As$_{2}$Se$_{3}$ in the amorphous state, reaction As-Se + HCl → As-Cl + H-Se of one molecule with one As-Se bond, averaged over 3 representative bonds
functional: r2SCAN on r2SCAN+rVV10 geometries
remark: barely checked against measurements; a learned potential made the glass; probably about 0.2 eV too low, to judge by coupled cluster on molecules; many such bonds gave no path; at some sites a higher saddle may lie on the way
barrier to reaction from the molecule's energetically most favourable state beside the bond: 0.58 eV

ZrC (space group Fm$\bar{3}$m, #225), Mg diffusion by exchange with a vacancy, occupying the Zr lattice site, associated with a missing Zr atom
functional: optB86b-vdW on r2SCAN geometries
remark: the same calculation in r2SCAN missed its lab check; a lower path may be missing
diffusion activation energy at constant vacancy concentration: 3.69 eV

4H-SiC (space group P63mc), Cl on C's site next to Ti on Si's site, 4H polytype, charge +2, spin 1/2, on the quasi-cubic site of C and the quasi-cubic site of Si, about Cs symmetry, nucleus: Cl with 3 Si at 2.28 to 2.31 Å and 1 Ti at 2.42 Å, part of the defect, 2.42 Å from the atom with the most spin
functional: r2SCAN on HSE06 geometries
remark: rough, as it's sensitive to the k-mesh; the isotropic part lacks core polarization; in a test radical the isotropic part was over 25% off the all-electron value
³⁵Cl isotropic hyperfine coupling constant: -5.55 MHz
anisotropic ³⁵Cl hyperfine parameter b (A∥ = a + 2b): -0.20 MHz

the gas-phase ligand exchange AlH(CH3)2 + SiF4 → AlH(CH3)F + SiF3CH3
functional: transition-state theory with Eckart tunneling on PBE0-D3(BJ)//ωB97X-D3(BJ)
remark: not checked against measurements
log10 k at 100 °C (high-pressure limit, k in cm³ molecule⁻¹ s⁻¹): -19.4
log10 k at 200 °C (high-pressure limit, k in cm³ molecule⁻¹ s⁻¹): -18.4
log10 k at 300 °C (high-pressure limit, k in cm³ molecule⁻¹ s⁻¹): -17.7
log10 k at 400 °C (high-pressure limit, k in cm³ molecule⁻¹ s⁻¹): -17.2

rutile SnO2 (space group P42/mnm), Ir on Sn's site, charge +2, spin 1/2, about D2h symmetry, nucleus: Sn with 6 O at 2.05 to 2.08 Å, 5.87 Å from the atom with the most spin, mean of 4 alike
functional: DD-PBE0 on HSE06 geometries
∫(ρ↑ − ρ↓) dV over the atom's Voronoi cell: 0.000 electrons

alpha-Al$_{2}$O$_{3}$ (space group R$\bar{3}$c, #167), Ca$_{\mathrm{Al}}$-F$_{\mathrm{O}}$ associate, lowest-energy structure taken separately for each charge
functional: DFT-r2SCAN
remark: not checked against measurements
lowest diagonal component of the elastic dipole tensor in its principal axes, for charge state -2 and a Fermi level at the valence band edge (positive if it swells the crystal): 9.1 eV
intermediate principal value of the elastic dipole tensor (positive = expansive) for charge state -2, Fermi level at the VBM: 37.1 eV
highest principal component of the elastic dipole tensor, P$_{max}$ (charge state -2, Fermi level at the valence band maximum, positive for expansion of the host): 41.5 eV

amorphous In-Ga-O with In:Ga = 1:1, O atom (bonded to 2 In and 1 Ga; 3.31 Å from the defect) at interstitial H (charge -1; as a hydroxyl; nearest metals Ga at 2.5 Å, In at 2.5 Å, In at 2.7 Å, In at 2.7 Å and In at 2.8 Å)
functional: LAK on r2SCAN geometries
remark: such values missed their lab check; a learned potential made the glass; it may ionize in a larger cell; metals trap two of the electrons, and in HSE06 such forms are almost never as stable as charge +1; includes a lasting rearrangement of the glass
¹⁷O quadrupole coupling C_Q (eQV_zz/h): 5.07 MHz

Si(111), with one H on each top Si atom, etch step (*Si)SiH2F + H(g) → *Si• + SiH3F(g) (H• breaking the last Si-Si back bond), 1.15 nm² cell
functional: r2SCAN+rVV10
outward surface dipole change per cell from before to after the step, with any gas-phase product removed: 0.06 e Å

Sb$_{2}$Te$_{3}$, recoiling Sb atom, tetradymite structure, PKA bonded to 6 Te, 140-atom supercell at 0 K, r2SCAN+rVV10 lattice, recoil about 3° off a bond axis, pointing away from that neighbour, 3° from the nearest bond direction, 127° from the c axis, impact parameter 0.2 Å with the Te atom 3.2 Å ahead, single trajectory at 22.6 eV recoil energy
functional: r2SCAN molecular dynamics
potential energy relative to the perfect crystal at 864.93 fs: 7.59 eV

amorphous In-Ga-O with In:Ga = 1:2, O atom (neighbours Ga at 1.84 Å (which has 4 O), In at 2.03 Å (4 O), In at 2.23 Å (4 O); 3.54 Å from the defect) at an O vacancy (charge 0; the missing O was bonded to 1 In and 2 Ga; nearest metals In at 1.6 Å, Ga at 1.7 Å, Ga at 2.4 Å, Ga at 3.2 Å and Ga at 3.7 Å)
functional: HSE06 ΔSCF on r2SCAN geometries
remark: not checked against measurements; a learned potential made the glass
O 1s BE shift vs. mean O BE of the defect-free film: -0.06 eV

rhombohedral YOF (space group R-3m), Rh on Y's site
functional: DD-RSH-CAM
zero-phonon line energy E$_{ZPL}$ for capture of an electron by the defect with charge 0: 4.80 eV
E$_{rel}$ (e⁻ capture at q = 0): 2.09 eV
mean energy of the phonons coupled to electron capture by a center of charge 0: 52 meV
classical electron capture barrier ΔE$_{b}$ (initial charge 0): 0.88 eV
vertical emission energy for radiative electron capture by the 0 state: 2.71 eV
emission linewidth at 300 K for electron capture by the 0 charge state: 0.89 eV

monoclinic HfO$_{2}$($\bar{1}$11) fluorinated to 18.3 F atoms/nm², surface Hf atom (bonded to 3 O, 4 F and H; 2.2 Å below the adsorbate-free surface's top heavy atom) beside intact adsorbed SiHMe3, adsorption density 0.76 nm⁻²
functional: r2SCAN on r2SCAN+rVV10 geometries
remark: the surface is metastable, as it has a lower form; a bond of the surface opens
Hf Bader charge (ground state): 2.68 e
Bader charge of Hf with the core hole (hole charge included): 2.83 e

a single Ta adatom at an A step (with a square microfacet) of Cu(111)
functional: transition-state theory on RPBE with r2SCAN+rVV10's prefactor
remark: the same calculation in r2SCAN+rVV10 missed its lab check on barriers; the adatom is metastable, as it's lower once it enters or rearranges the surface; functionals disagree on its spin
edge-diffusion jump rate per path along the base of the step at 25 °C: 6.5e+06 s⁻¹
edge-diffusion jump rate per path along the base of the step at 100 °C: 8.4e+07 s⁻¹
edge-diffusion jump rate per path along the base of the step at 250 °C: 1.6e+09 s⁻¹
edge-diffusion jump rate per path along the base of the step at 400 °C: 7.8e+09 s⁻¹

InGaZnO$_{4}$ (space group P2/m, #10), Mg$_{\mathrm{Zn}}$-V$_{\mathrm{Zn}}$ associate, ordered cation arrangement, net magnetization 1 μB (q = +1), 0 μB (q = 0)
functional: HSE06 + one-dimensional multiphonon theory
remark: one charge is never the lowest (negative U); other routes probably dominate; such values missed their lab check badly, and real capture can be far faster
direct multiphonon electron capture cross-section at 300 K, charge state +1: 3e-15 cm²
direct multiphonon electron capture cross-section at 150 K, charge state +1: 6.6e-15 cm²
direct multiphonon electron capture cross-section at 450 K, charge state +1: 1.8e-15 cm²
C$_{n}$ (300 K, direct multiphonon capture, defect charge q = +1 before capture): 7e-08 cm³/s
activation energy of the electron capture cross-section near 300 K, charge state +1: -0.03 eV

gas-phase formation of SiH$_{2}$INHC(CH$_{3}$)$_{3}$ and HI from SiH$_{2}$I$_{2}$ and (CH$_{3}$)$_{3}$CNH$_{2}$ by protonolysis
functional: transition-state theory with Eckart tunneling on ωB97M-V//ωB97X-D3(BJ)
remark: this method missed its lab check on rates
decadic logarithm of the fraction of reactive collisions in the infinite-pressure limit at 100 °C: -6.1
decadic logarithm of the fraction of reactive collisions in the infinite-pressure limit at 200 °C: -6.1
decadic logarithm of the fraction of reactive collisions in the infinite-pressure limit at 300 °C: -6.1
decadic logarithm of the fraction of reactive collisions in the infinite-pressure limit at 400 °C: -6.1

polar orthorhombic (Pca21) HfO$_{2}$ with Gd on 6.25% of the cation sites and compensating vacancies on 1.56% of the O sites, Hf$_{30}$Gd$_{2}$O$_{63}$ SQS (one configuration), (111) film strained biaxially by -1%, collective polarization reversal, o-t-o path
functional: r2SCAN+rVV10
remark: not checked against measurements
energy barrier for polarization reversal: 71.3 meV per formula unit
energy offset of the reversed-polarization state from the starting state, without dopant migration: 26.5 meV per formula unit
P$_{s}$ along c (ΔP/2): 50.9 μC/cm2
out-of-plane component of the spontaneous polarization (P$_{s}$): 30.0 μC/cm2